| Compound | Symmetry | System | Method | Result |
|---|---|---|---|---|
| GaAs (dopant: Mg, doping density: 10^16.6/cm³, growth: 700 °C at anion share 0.5) | - | - | VASP (PBEsol with hybrid band edges) | log10 p (cm^-3) 16.59; acceptor transition level relative to the VBM 0.0203 eV; log₁₀ of the concentration of compensating charges in cm⁻³ 13.08; log10 of the solubility limit in cm⁻³ 18.31; supersaturation Δμ -0.653 eV |
| PdTl<sub>2</sub> | No. 140 | (211) surface | r²SCAN+rVV10 | work function φ 3.9 eV |